First-principles data

Within BLYP, hcp Tb (remark: 4f moments left out) is found to have a Tb spin magnetic moment m_s of 0.00 Bohr magnetons. In the lab, it shows an ordered moment of 9.5 μB (hcp, for Tb, neutron diffraction). Within r²SCAN+rVV10, fluorite O2Tb (valence configuration includes 4f) is found to have a Tb spin magnetic moment m_s of 6.41 Bohr magnetons. Measurements on it find an ordered moment of 6.25 μB (for Tb).